rev-vdW-DF2 predicts that CH3C(O)2CHC(CH3)O adsorbed on the Mo (110) facet has a shortest bond from adsorbate C to surface Mo of 2.31 Å, a shortest bond from adsorbate O to surface Mo of 2.10 Å, a longest C-C bond length within the adsorbate of 1.51 Å and a longest C-O bond length within the adsorbate of 1.52 Å.
rev-vdW-DF2 predicts that the reaction Ti(CH3CH(CH3)O)* + H* → Ti* + CH3CH(CH3)OH* on Al-terminated Al3Ti(110) (remark: this method missed its lab check; only an estimate, as no saddle converged) has an activation barrier from the separately adsorbed reactants of 2.20 eV.
LAK on r2SCAN geometries predicts that an O atom (bonded to 1 Ga and 2 Zn; 2.74 Å from the defect) at an O vacancy holding one H (charge -1; as H on metal; the missing O was bonded to 1 In, 1 Ga and 1 Zn; nearest metals Ga at 1.8 Å, Zn at 2.1 Å, In at 2.6 Å, Zn at 2.7 Å and Zn at 3.3 Å) in amorphous InGaZnO4 (a-InGaZnO4) (remark: such values missed their lab check; a learned potential made the glass; it may ionize in a larger cell; metals trap two of the electrons, and in HSE06 such forms are almost never as stable as charge +1; includes a lasting rearrangement of the glass) has a quadrupole coupling C_Q of ¹⁷O of 2.72 MHz.
HSE06 on r2SCAN geometries gives Co interstitial in a-HfO2 (+2 charge state, Fermi level at the middle of the gap, averaged over supercells using the most stable site in each) (remark: not checked against measurements; a learned potential made the glass) a solution energy (against a free Co atom) of -3.67 eV.